Computed values

| compound | method | remark | valence offset (film less substrate) [eV] | conduction offset (film less substrate) [eV] |
|---|---|---|---|---|
| F-43m BAs(110)/F-43m AlAs(110) interface | r2SCAN+rVV10 with HSE06 band edges | - | 0.43 | 0.21 |
| I4/mcm Ba3TiS5(001) on I-42d AgAlSe2(101) | r2SCAN+rVV10 with HSE06 band edges | - | 0.51 | 0.40 |
| I-42d CuAlS2(110)/Pnma YF3(010) interface | r2SCAN+rVV10 with HSE06 band edges | - | 5.19 | -1.99 |
| Fm-3m CrN(100)/Pm-3m RbMnF3(100) interface | r2SCAN+rVV10 with HSE06 band edges | - | 2.32 | -1.55 |
| I-42d ZnSnAs2(110)/P-4m2 InGaP2(100) [zincblende (110)] interface | r2SCAN+rVV10 | not checked against measurements | 0.42 | -0.68 |
| F-43m CdSe(110)/P-4m2 AlInAs2(100) [zincblende (110)] interface | HSE06 | not checked against measurements | -0.85 | -0.87 |
| Fm-3m MgS(100) on F-43m AlP(100) | r2SCAN+rVV10 with HSE06 band edges | - | -1.31 | 0.26 |
| P21/c Ag2SiS3(10-1)/P63/mmc MoS2(0001) interface | r2SCAN+rVV10 with HSE06 band edges | - | -0.37 | 0.69 |
| P-4m2 AlInAs2(112) [zincblende (110)]/Pmc21 InGaN2(100) [wurtzite (11-20)] interface | r2SCAN+rVV10 with HSE06 band edges | - | 0.99 | 0.79 |
| F-43m AlSb(110)/Cmcm Gd3NbO7(100) interface | r2SCAN+rVV10 with HSE06 band edges | 4f levels left out | 3.51 | 0.80 |
| P4/nmm SrTiN2(001)/Fm-3m CdF2(111) interface | r2SCAN+rVV10 with HSE06 band edges | - | 4.88 | 1.57 |
| Fddd Sc2S3(001) on I-42d CuAlTe2(110) | r2SCAN+rVV10 with HSE06 band edges | - | -1.18 | -1.36 |